DFT-r2SCAN gives ZnPt$_6$Y$_2$B (No. 166) a CIELAB lightness of 78, a CIELAB a* of 0.00, a b* coordinate in CIELAB colour space of -4 and a chroma (C*$_{ab}$) of 4.
DFT-r2SCAN gives LiO$_2$ (No. 14) an elastic stiffness C44 of 11.9 GPa, an elastic stiffness C55 of 8.9 GPa, an elastic stiffness C66 of 45.6 GPa, an elastic stiffness C15 of 14.5 GPa, an elastic stiffness C25 of 7.3 GPa and an elastic stiffness C35 of 0.1 GPa.
r2SCAN+rVV10 predicts that GaYK$_2$I$_6$ (No. 146) has a nearest-neighbour Y–I distance of 3.02 Å, a nearest-neighbour Ga–I distance of 3.18 Å and a nearest-neighbour K–I distance of 3.46 Å.
r2SCAN+rVV10 gives C14H11F6N2OP (P-1) a valence-band hole effective mass at an angle of 10° to a of 1.6 m_0, a hole mass 10° off the ab-plane normal of 7.7 m_0 and an effective hole mass at 14 degrees from the direction perpendicular to the a–c plane of 36 m_0.
DFT-r2SCAN gives Sc$_5$Si$_2$Se$_2$ (No. 64) a plasma frequency of 2.01 eV, a v$_F$,rms of 2.27 ×10⁵ m/s, an electrical resistivity times electron MFP of 30.1 ×10⁻¹⁶ Ω m², a minimum plasma energy ħω_p of 1.87 eV, a ħω_p (max) of 2.14 eV and a best-axis ρλ of 27.1 ×10⁻¹⁶ Ω m².
r2SCAN+rVV10 predicts that C$_3$H$_{14}$FInN$_2$O$_6$P$_2$ (No. 2) has an elastic stiffness C24 of 0.0 GPa, an elastic stiffness C25 of -3.6 GPa, an elastic stiffness C26 of -0.8 GPa, an elastic stiffness C34 of -0.5 GPa, an elastic stiffness C35 of 0.6 GPa and an elastic stiffness C36 of -4.0 GPa.
r2SCAN+rVV10 gives C14H14F2N2NiO10S2 (P-1) an elastic stiffness C45 of 0.2 GPa, an elastic stiffness C46 of -0.7 GPa and an elastic stiffness C56 of -0.6 GPa.
r2SCAN+rVV10 gives ScLa$_6$Se$_8$ (No. 225) an imaginary part of the interband dielectric function at 0.5 eV of 13, an imaginary part of the interband dielectric function at 0.75 eV of 9.5, an imaginary part of the interband dielectric function at 1 eV of 3.7, an imaginary part of the interband dielectric function at 1.25 eV of 1.3, an imaginary part of the interband dielectric function at 1.5 eV of 1.3 and an imaginary part of the interband dielectric function at 2 eV of 2.2.
DFT-r2SCAN gives Cu$_4$HfY$_2$Ge$_4$ (No. 71) an absorption cross section per unit volume of a small sphere in water from 400 to 700 nm of 12 μm²/μm³ and an absorption cross section per unit volume of a small sphere in water from 700 to 1350 nm of 5.6 μm²/μm³.
DFT-r2SCAN gives AuPd$_2$As (No. 63) a reflectance at 450 nm of 46 %, a reflectance at 550 nm of 54 %, a reflectance at 633 nm of 59 % and a reflectance at 650 nm of 59 %.
DFT-r2SCAN gives SnNi$_2$Y$_2$ (No. 71) a N_4d(E$_F$) of Y in states/(eV·Y atom) of 0.72, a N_3d(E$_F$) of Ni in states/(eV·Ni atom) of 0.53, a N_5s(E$_F$) of Sn in states/(eV·Sn atom) of 0.028 and a N_5p(E$_F$) of Sn in states/(eV·Sn atom) of 0.42.
DFT-r2SCAN gives IrMnTi$_2$ (No. 123) an interband ε$_2$ averaged over 800–2500 nm of 23.
DFT-r2SCAN gives Y$_2$ScCBi (No. 123) a bulk modulus of 85 GPa.
r2SCAN+rVV10 predicts that Ta2NbSe6 (C2/m) has an average Bader charge of Ta of 1.76 e, an average Bader charge of Nb of 1.43 e and an average Bader charge of Se of -0.83 e.
r2SCAN+U predicts that SrMgFe(PO4)2 (P-1) has an elastic stiffness C45 of -3.7 GPa, an elastic stiffness C46 of -0.5 GPa and an elastic stiffness C56 of 5.6 GPa.
r2SCAN+U gives Ti$_2$PuBaO$_6$ (No. 123) an absorption cross section per unit volume of a small sphere in water from 400 to 700 nm of 2.8 μm²/μm³ and an absorption cross section per unit volume of a small sphere in water from 700 to 1350 nm of 14 μm²/μm³.